## gaseous CoCp(CO)(py), name: carbonyl(cyclopentadienyl)(pyridine)cobalt
G0W0@ωB97X-D3(BJ)//ωB97X-D3(BJ) results
remark: not checked against measurements; a ground state's spin is unsure
binding energy of the occupied level numbered 31 from the HOMO, degenerate sets counted once: 16.7 eV
binding energy of the occupied level numbered 32 from the HOMO, degenerate sets counted once: 16.8 eV
binding energy of the occupied level numbered 33 from the HOMO, degenerate sets counted once: 16.8 eV
binding energy of the occupied level numbered 34 from the HOMO, degenerate sets counted once: 17.2 eV
binding energy of the occupied level numbered 35 from the HOMO, degenerate sets counted once: 18.1 eV
binding energy of the occupied level numbered 36 from the HOMO, degenerate sets counted once: 18.5 eV

## gaseous Ru(PhEt)(cod), name: (1,5-cyclooctadiene)(ethylbenzene)ruthenium
G0W0@ωB97X-D3(BJ)//ωB97X-D3(BJ) results
remark: not checked against measurements
binding energy of the occupied level numbered 31 from the HOMO, degenerate sets counted once: 25.0 eV
binding energy of the occupied level numbered 32 from the HOMO, degenerate sets counted once: 26.8 eV

## gaseous Cu(OH)(Me-amd), name: (N,N'-dimethylacetamidinato)(hydroxo)copper
G0W0@ωB97X-D3(BJ)//ωB97X-D3(BJ) results
remark: not checked against measurements
binding energy of the occupied level numbered 31 from the HOMO, degenerate sets counted once: 17.5 eV
binding energy of the occupied level numbered 32 from the HOMO, degenerate sets counted once: 21.3 eV
binding energy of the occupied level numbered 33 from the HOMO, degenerate sets counted once: 23.2 eV
binding energy of the occupied level numbered 34 from the HOMO, degenerate sets counted once: 24.0 eV
binding energy of the occupied level numbered 35 from the HOMO, degenerate sets counted once: 26.7 eV
binding energy of the occupied level numbered 36 from the HOMO, degenerate sets counted once: 28.9 eV

## gaseous RuH(hfac)(CO)2, name: dicarbonyl(hexafluoroacetylacetonato)hydridoruthenium
G0W0@ωB97X-D3(BJ)//ωB97X-D3(BJ) results
remark: not checked against measurements
binding energy of the occupied level numbered 31 from the HOMO, degenerate sets counted once: 35.1 eV
binding energy of the occupied level numbered 32 from the HOMO, degenerate sets counted once: 38.4 eV

## gaseous Rh(iPr-amd)(CO)2, name: dicarbonyl(N,N'-diisopropylacetamidinato)rhodium
G0W0@ωB97X-D3(BJ)//ωB97X-D3(BJ) results
remark: not checked against measurements
binding energy of the occupied level numbered 31 from the HOMO, degenerate sets counted once: 34.5 eV